DFT (r2SCAN) run on amorphous In-Ga oxide (In:Ga = 1:2), In atom (neighbours O at 2.04, 2.13, 2.15 and 2.21 Å; nearest metal In at 3.14 Å; 3.73 Å from the defect) with the most spin in its sphere at an O vacancy holding one H (charge 0; as H on metal; the missing O was bonded to 4 In; nearest metals In at 2.0 Å, In at 2.3 Å, In at 2.4 Å, Ga at 3.4 Å and Ga at 3.6 Å) (remark: not checked against measurements; a learned potential made the glass; it may ionize in a larger cell; this method's Ga and In couplings were 30 to 70% too small in two measured radicals; the isotropic part lacks core polarization; this form is never the stable one in HSE06) finished: isotropic hyperfine parameter a for In-115 = 3064 MHz, principal value of A(¹¹⁵In) with the smallest magnitude = 3048 MHz, principal ¹¹⁵In hyperfine coupling constant of intermediate magnitude = 3051 MHz, principal hyperfine parameter Aii of ¹¹⁵In (largest in magnitude) = 3092 MHz
LAK on r2SCAN geometries run on amorphous mixed oxide of indium, gallium and zinc in the atomic proportions 4:2:3, In atom (neighbours O at 2.06, 2.07, 2.10, 2.15 and 2.34 Å; nearest metal Ga at 2.97 Å; 4.13 Å from the defect) at an O vacancy with one H 3.1 Å away (charge 0; as H on metal; the missing O was bonded to 1 In, 1 Ga and 2 Zn; the metals nearest to the vacant site are Zn at 1.9 Å, In at 2.2 Å, In at 2.4 Å, Ga at 2.7 Å and Ga at 3.4 Å) (remark: not checked against measurements; a learned potential made the glass; it may ionize in a larger cell; the isotropic part lacks core polarization; this form is never the stable one in HSE06) finished: isotropic hyperfine parameter a for In-115 = 109 MHz, principal value of A(¹¹⁵In) with the smallest magnitude = 105 MHz, principal ¹¹⁵In hyperfine coupling constant of intermediate magnitude = 106 MHz, principal hyperfine parameter Aii of ¹¹⁵In (largest in magnitude) = 115 MHz
HSE06 on r2SCAN geometries run on amorphous mixed oxide of indium, gallium and zinc in the atomic proportions 1:2:1, In atom (neighbours O at 2.00, 2.07, 2.16, 2.18 and 2.46 Å; nearest metal Ga at 3.09 Å; 5.09 Å from the defect) at an O vacancy holding one H (charge 0; as H on metal; the missing O was bonded to 2 In and 1 Ga; nearest metals Ga at 2.0 Å, In at 2.1 Å, In at 2.2 Å, In at 3.2 Å and Zn at 3.3 Å) (remark: not checked against measurements; a learned potential made the glass; it may ionize in a larger cell; this method's Ga and In couplings were 30 to 70% too small in two measured radicals; the isotropic part lacks core polarization; this form is never the stable one in HSE06) finished: isotropic hyperfine parameter a for In-115 = 112 MHz, principal value of A(¹¹⁵In) with the smallest magnitude = 109 MHz, principal ¹¹⁵In hyperfine coupling constant of intermediate magnitude = 110 MHz, principal hyperfine parameter Aii of ¹¹⁵In (largest in magnitude) = 116 MHz
LAK on r2SCAN geometries run on amorphous mixed oxide of indium, gallium and zinc in the atomic proportions 2:3:1, In atom (neighbours O at 2.13, 2.14, 2.17, 2.25 and 2.30 Å; H at 1.94 Å; nearest metal In at 3.16 Å; 1.94 Å from the defect) at an O vacancy holding one H (charge 0; as H on metal; the missing O was bonded to 3 In; nearest metals In at 2.0 Å, In at 2.1 Å, Ga at 2.4 Å, In at 2.6 Å and Ga at 3.1 Å) (remark: not checked against measurements; a learned potential made the glass; it may ionize in a larger cell; the isotropic part lacks core polarization; this form is never the stable one in HSE06) finished: isotropic hyperfine parameter a for In-115 = 259 MHz, principal value of A(¹¹⁵In) with the smallest magnitude = 247 MHz, principal ¹¹⁵In hyperfine coupling constant of intermediate magnitude = 248 MHz, principal hyperfine parameter Aii of ¹¹⁵In (largest in magnitude) = 281 MHz
HSE06 on r2SCAN geometries run on In-Zn-O in the amorphous phase (In:Zn at. ratio 1:1), In atom (neighbours O at 2.10, 2.14, 2.20, 2.23, 2.26 and 2.39 Å; nearest metal Zn at 2.89 Å; 5.44 Å from the defect) at an O vacancy holding one H (charge 0; as H on metal; the missing O was bonded to 1 In and 2 Zn; nearest metals Zn at 1.8 Å, Zn at 1.9 Å, In at 2.7 Å, Zn at 3.2 Å and Zn at 3.7 Å) (remark: not checked against measurements; a learned potential made the glass; this method's Ga and In couplings were 30 to 70% too small in two measured radicals; the isotropic part lacks core polarization; this form is never the stable one in HSE06) finished: isotropic hyperfine parameter a for In-115 = 43.8 MHz, principal value of A(¹¹⁵In) with the smallest magnitude = 42.6 MHz, principal ¹¹⁵In hyperfine coupling constant of intermediate magnitude = 43.1 MHz, principal hyperfine parameter Aii of ¹¹⁵In (largest in magnitude) = 45.6 MHz
DFT (r2SCAN) run on amorphous InGaZnO4 cooled from the melt at 3 K/ps, In atom (neighbours O at 2.06, 2.08, 2.14, 2.22 and 2.34 Å; nearest metal Ga at 3.03 Å; 4.93 Å from the defect) at an O vacancy holding one H (charge 0; as H on metal; the missing O was bonded to 2 In and 1 Zn; nearest metals In at 1.9 Å, In at 2.1 Å, Zn at 2.1 Å, Ga at 3.3 Å and Zn at 3.4 Å) (remark: not checked against measurements; a learned potential made the glass; it may ionize in a larger cell; this method's Ga and In couplings were 30 to 70% too small in two measured radicals; the isotropic part lacks core polarization; this form is never the stable one in HSE06) finished: isotropic hyperfine parameter a for In-115 = 177 MHz, principal value of A(¹¹⁵In) with the smallest magnitude = 176 MHz, principal ¹¹⁵In hyperfine coupling constant of intermediate magnitude = 176 MHz, principal hyperfine parameter Aii of ¹¹⁵In (largest in magnitude) = 180 MHz
LAK on r2SCAN geometries run on amorphous In-Ga oxide (In:Ga = 1:5), In atom (neighbours O at 2.11, 2.14, 2.16 and 2.19 Å; H at 2.33 Å; nearest metal Ga at 2.85 Å; 2.17 Å from the defect) with the most spin in its sphere at an O vacancy with one H 2.8 Å away (charge 0; as H on metal; the missing O was bonded to 1 In and 2 Ga; the metals nearest to the vacant site are Ga at 2.1 Å, In at 2.2 Å, Ga at 2.6 Å, In at 2.8 Å and Ga at 3.2 Å) (remark: not checked against measurements; a learned potential made the glass; the isotropic part lacks core polarization; this form is never the stable one in HSE06) finished: isotropic hyperfine parameter a for In-115 = 4615 MHz, principal value of A(¹¹⁵In) with the smallest magnitude = 4531 MHz, principal ¹¹⁵In hyperfine coupling constant of intermediate magnitude = 4537 MHz, principal hyperfine parameter Aii of ¹¹⁵In (largest in magnitude) = 4776 MHz
DFT (r2SCAN) run on amorphous mixed oxide of indium, gallium and zinc in the atomic proportions 1:1:4, In atom (neighbours O at 2.08, 2.13 and 2.14 Å; nearest metal Zn at 2.78 Å; 2.48 Å from the defect) with the most spin in its sphere at an O vacancy holding one H (charge 0; as H on metal; the missing O was bonded to 1 In and 2 Zn; nearest metals Zn at 1.6 Å, In at 2.1 Å, In at 2.5 Å, Ga at 3.0 Å and Zn at 3.0 Å) (remark: not checked against measurements; a learned potential made the glass; this method's Ga and In couplings were 30 to 70% too small in two measured radicals; the isotropic part lacks core polarization; this form is never the stable one in HSE06) finished: isotropic hyperfine parameter a for In-115 = 7119 MHz, principal value of A(¹¹⁵In) with the smallest magnitude = 7016 MHz, principal ¹¹⁵In hyperfine coupling constant of intermediate magnitude = 7019 MHz, principal hyperfine parameter Aii of ¹¹⁵In (largest in magnitude) = 7322 MHz
LAK on r2SCAN geometries run on amorphous In-Ga oxide (In:Ga = 2:1), In atom (neighbours O at 2.12, 2.13, 2.20, 2.29, 2.31 and 2.46 Å; nearest metal Ga at 3.15 Å; 2.14 Å from the defect) at an O vacancy (charge +1; the missing O was bonded to 2 In and 1 Ga; nearest metals Ga at 1.8 Å, In at 2.1 Å, In at 2.3 Å, In at 3.2 Å and Ga at 3.3 Å) (remark: not checked against measurements; a learned potential made the glass; the structure isn't a minimum in HSE06; it may ionize in a larger cell; the isotropic part lacks core polarization; this form is never the stable one in HSE06) finished: isotropic hyperfine parameter a for In-115 = 637 MHz, principal value of A(¹¹⁵In) with the smallest magnitude = 617 MHz, principal ¹¹⁵In hyperfine coupling constant of intermediate magnitude = 617 MHz, principal hyperfine parameter Aii of ¹¹⁵In (largest in magnitude) = 678 MHz
LAK on r2SCAN geometries run on In-Zn-O in the amorphous phase (In:Zn at. ratio 5:1), In atom (neighbours O at 2.12, 2.18, 2.19, 2.26, 2.31 and 2.46 Å; nearest metal In at 3.40 Å; 4.68 Å from the defect) at an O vacancy with one H 2.6 Å away (charge 0; as H on metal; the missing O was bonded to 3 In; the metals nearest to the vacant site are In at 2.0 Å, In at 2.1 Å, In at 2.3 Å, Zn at 3.3 Å and Zn at 3.3 Å) (remark: not checked against measurements; a learned potential made the glass; it may ionize in a larger cell; the isotropic part lacks core polarization; this form is never the stable one in HSE06) finished: isotropic hyperfine parameter a for In-115 = 74.0 MHz, principal value of A(¹¹⁵In) with the smallest magnitude = 73.0 MHz, principal ¹¹⁵In hyperfine coupling constant of intermediate magnitude = 73.0 MHz, principal hyperfine parameter Aii of ¹¹⁵In (largest in magnitude) = 76.0 MHz
HSE06 on r2SCAN geometries run on In-Zn-O in the amorphous phase (In:Zn at. ratio 1:3), In atom (neighbours O at 2.07, 2.09, 2.18 and 2.21 Å; nearest metal Zn at 2.99 Å; 2.61 Å from the defect) at an O vacancy holding one H (charge 0; as H on metal; the missing O was bonded to 2 In and 2 Zn; nearest metals In at 2.0 Å, Zn at 2.1 Å, Zn at 2.3 Å, In at 2.6 Å and Zn at 2.7 Å) (remark: not checked against measurements; a learned potential made the glass; it may ionize in a larger cell; this method's Ga and In couplings were 30 to 70% too small in two measured radicals; the isotropic part lacks core polarization; this form is never the stable one in HSE06) finished: isotropic hyperfine parameter a for In-115 = 1223 MHz, principal value of A(¹¹⁵In) with the smallest magnitude = 1173 MHz, principal ¹¹⁵In hyperfine coupling constant of intermediate magnitude = 1175 MHz, principal hyperfine parameter Aii of ¹¹⁵In (largest in magnitude) = 1320 MHz
HSE06 on r2SCAN geometries run on amorphous mixed oxide of indium, gallium and zinc in the atomic proportions 2:1:1, metal with the most spin at an O vacancy (charge +1) (remark: not checked against measurements; a learned potential made the glass; this method's Ga and In couplings were 30 to 70% too small in two measured radicals; the isotropic part lacks core polarization; such forms are almost never the stable ones; some sites may ionize in a larger cell) finished: isotropic hyperfine coupling constant of ¹¹⁵In, mean over 18 sites where the atom is In = 2694 MHz, isotropic ¹¹⁵In HFCC (minimum over 18 sites with In as that atom) = 1409 MHz, Fermi-contact term of the ¹¹⁵In hyperfine interaction (highest value among 18 sites where that atom is In) = 4307 MHz, 1σ spread of ¹¹⁵In A_iso over 18 sites where that metal is In = 1046 MHz, ¹¹⁵In A_iso, averaged over the 11 sites where it is bonded to 4 O = 3062 MHz
LAK on r2SCAN geometries run on amorphous In-Ga-Zn oxide (In:Ga:Zn = 3:1:1), In atom (neighbours O at 2.10, 2.15, 2.16, 2.20, 2.25 and 2.32 Å; nearest metal In at 3.14 Å; 4.61 Å from the defect) at an O vacancy holding one H (charge 0; as H on metal; the missing O was bonded to 1 In and 3 Zn; nearest metals Zn at 2.0 Å, Zn at 2.0 Å, In at 2.2 Å, Zn at 2.8 Å and In at 3.0 Å) (remark: not checked against measurements; a learned potential made the glass; it may ionize in a larger cell; the isotropic part lacks core polarization; this form is never the stable one in HSE06) finished: isotropic hyperfine parameter a for In-115 = 76.0 MHz, principal value of A(¹¹⁵In) with the smallest magnitude = 71.0 MHz, principal ¹¹⁵In hyperfine coupling constant of intermediate magnitude = 72.0 MHz, principal hyperfine parameter Aii of ¹¹⁵In (largest in magnitude) = 84.0 MHz
DFT (r2SCAN) run on amorphous mixed oxide of indium, gallium and zinc in the atomic proportions 5:1:6, In atom (neighbours O at 2.08, 2.11, 2.14, 2.17 and 2.20 Å; nearest metal Zn at 3.06 Å; 4.86 Å from the defect) at an O vacancy with one H 2.7 Å away (charge 0; as H on metal; the missing O was bonded to 2 In and 2 Zn; the metals nearest to the vacant site are In at 2.0 Å, Zn at 2.0 Å, In at 2.2 Å, Zn at 2.7 Å and Ga at 3.6 Å) (remark: not checked against measurements; a learned potential made the glass; this method's Ga and In couplings were 30 to 70% too small in two measured radicals; the isotropic part lacks core polarization; this form is never the stable one in HSE06) finished: isotropic hyperfine parameter a for In-115 = 33.4 MHz, principal value of A(¹¹⁵In) with the smallest magnitude = 32.2 MHz, principal ¹¹⁵In hyperfine coupling constant of intermediate magnitude = 32.2 MHz, principal hyperfine parameter Aii of ¹¹⁵In (largest in magnitude) = 35.8 MHz